Formula; Case; Functional; Remark; log10 of the desorption rate constant in s⁻¹ at 200 °C; log10 of the desorption rate constant in s⁻¹ at 300 °C; log10 of the desorption rate constant in s⁻¹ at 400 °C
adsorbed CH3C(CH2)CH3 on Ru(10-15); -; detailed balance with unit sticking on RPBE//rev-vdW-DF2; the same calculation in rev-vdW-DF2 missed its lab check on binding energies; 9.8; 11.0; 11.8
adsorbed N(CH3)3 on W(110); -; detailed balance with unit sticking on r2SCAN+rVV10//rev-vdW-DF2; the same calculation in rev-vdW-DF2 missed its lab check on binding energies; 2.5; 5.0; 6.7
N2/HfSi(210) (Si termination, lattice parameters b < c < a); -; detailed balance with unit sticking on optB88-vdW//rev-vdW-DF2; the same calculation in rev-vdW-DF2 missed its lab check on binding energies; 7.5; 8.7; 9.6
SiCl2–TiSi2(131) adsorption system (Strukturbericht C54 substrate, Si/Ti termination, Miller indices in the a < b < c setting); -; detailed balance with unit sticking on RPBE//rev-vdW-DF2; "the same calculation in rev-vdW-DF2 missed its lab check on binding energies; some starts fell apart, so it may be short-lived"; -8.8; -4.3; -1.1
adsorbed MoOBr4 on Mo(110); -; detailed balance with unit sticking on optB88-vdW//rev-vdW-DF2; "the same calculation in rev-vdW-DF2 missed its lab check on binding energies; some starts fell apart, so it may be short-lived"; -50.3; -38.5; -30.2
CH3CHCHC(CH3)O(ads) on CoSi2(111) with Si termination; -; detailed balance with unit sticking on optB88-vdW//rev-vdW-DF2; the same calculation in rev-vdW-DF2 missed its lab check on binding energies; 3.0; 5.8; 7.8
CH3F adsorbed on Ru/Si-terminated CsCl-type RuSi(110); -; detailed balance with unit sticking on rev-vdW-DF2; this method missed its lab check on binding energies; 12.5; 12.7; 12.8
adsorbed NO on Rh(111); -; detailed balance with unit sticking on rev-vdW-DF2; this method missed its lab check on binding energies; -11.1; -6.3; -2.9
N/Ti-terminated TiN(100) with adsorbed CH3CH2CH2CH3; -; detailed balance with unit sticking on optB88-vdW//rev-vdW-DF2; the same calculation in rev-vdW-DF2 missed its lab check on binding energies; 10.2; 11.1; 11.6
Ni(acac)2 adsorbed on Si-terminated NiSi2(111); acac: acetylacetonate; detailed balance with unit sticking on r2SCAN+rVV10//rev-vdW-DF2; the same calculation in rev-vdW-DF2 missed its lab check on binding energies; -6.9; -2.5; 0.6
Si(CH3)3(OC(CF3)(CHC(CF3)(O))) adsorbed on Cu(111); -; detailed balance with unit sticking on optB88-vdW//rev-vdW-DF2; the same calculation in rev-vdW-DF2 missed its lab check on binding energies; 9.1; 10.9; 12.2
AlH2Cp adsorbed on Al/Rh-terminated RhAl(110); -; detailed balance with unit sticking on r2SCAN+rVV10//rev-vdW-DF2; "the same calculation in rev-vdW-DF2 missed its lab check on binding energies; some starts fell apart, so it may be short-lived"; -21.2; -14.2; -9.3
SiH3N(CH3)2 on a tetragonal MoSi2(110) surface terminated by both Mo and Si atoms; -; detailed balance with unit sticking on optB88-vdW//rev-vdW-DF2; "the same calculation in rev-vdW-DF2 missed its lab check on binding energies; some starts fell apart, so it may be short-lived"; 0.4; 3.5; 5.6
CH3F(ads) on Al3Ta(110) with Al termination; -; detailed balance with unit sticking on r2SCAN+rVV10//rev-vdW-DF2; the same calculation in rev-vdW-DF2 missed its lab check on binding energies; 11.7; 12.1; 12.3
RuI3(ads) on RuAl(100) with Al termination; -; detailed balance with unit sticking on r2SCAN+rVV10//rev-vdW-DF2; "the same calculation in rev-vdW-DF2 missed its lab check on binding energies; some starts fell apart, so it may be short-lived"; -36.9; -27.3; -20.6
Al(CH3CH(CH2)CH3)2Cl on Al/Ir-terminated IrAl(110); -; detailed balance with unit sticking on r2SCAN+rVV10//rev-vdW-DF2; "the same calculation in rev-vdW-DF2 missed its lab check on binding energies; an adsorbate has partly split"; -9.2; -4.3; -0.8
Ni/Si-terminated NiSi(111) with adsorbed CH3N(CH3)CH2CH2NCH2; -; detailed balance with unit sticking on RPBE//rev-vdW-DF2; the same calculation in rev-vdW-DF2 missed its lab check on binding energies; 10.8; 12.5; 13.7
Al/Ni-terminated NiAl(110) with adsorbed C2H2; -; detailed balance with unit sticking on rev-vdW-DF2; this method missed its lab check on binding energies; -5.3; -1.4; 1.3
Al(N(CH3)2)3 adsorbed on Al-terminated γ-TiAl(110); -; detailed balance with unit sticking on optB88-vdW//rev-vdW-DF2; the same calculation in rev-vdW-DF2 missed its lab check on binding energies; -8.8; -3.9; -0.4
Al(CH3)2F(ads) on Al3Ti(110) with Al termination; -; detailed balance with unit sticking on r2SCAN+rVV10//rev-vdW-DF2; "the same calculation in rev-vdW-DF2 missed its lab check on binding energies; some starts fell apart, so it may be short-lived"; 1.6; 4.4; 6.3
Al/Sc-terminated Al3Sc(111) with adsorbed Al(C2H5)I2; -; detailed balance with unit sticking on rev-vdW-DF2; "this method missed its lab check on binding energies; some starts fell apart, so it may be short-lived"; -6.6; -2.4; 0.5
Al(N(CH3)2)I2 adsorbed on Al-terminated θ-CuAl2(001); -; detailed balance with unit sticking on optB88-vdW//rev-vdW-DF2; the same calculation in rev-vdW-DF2 missed its lab check on binding energies; -7.1; -2.7; 0.4
iPr-dad adsorbed on Co/Si-terminated CoSi(100); iPr-dad: 1,4-diisopropyl-1,4-diazabutadiene; detailed balance with unit sticking on optB88-vdW//rev-vdW-DF2; the same calculation in rev-vdW-DF2 missed its lab check on binding energies; -8.7; -3.7; -0.2
CH2CHOH adsorbed on Co(0001); -; detailed balance with unit sticking on rev-vdW-DF2; this method missed its lab check on binding energies; 6.0; 8.0; 9.4